Σ7 (321)[-111] symmetric tilt grain boundary in fcc Au, pulled along its normal at 0 K with the lateral lattice held, 44-site bicrystal 5.1 Å across at its narrowest with boundaries 12 Å apart, 450 eV cutoff, strain counted from the clean bicrystal's length | r²SCAN | distance between the Au-Au neighbours that the load stretches most (at the highest stress) 4.21 Å | radius of the largest void, to the nearest nucleus (at the highest stress) 2.5 Å | largest lateral slip between neighbouring atoms (at the highest stress) 0.5 Å